DFT results

At the r2SCAN with the coupling to phonons level, CaRhAl (space group Pbcm) shows a Sommerfeld constant from r2SCAN with any spin-orbit coupling correction included of 6.91 mJ/(mol K²).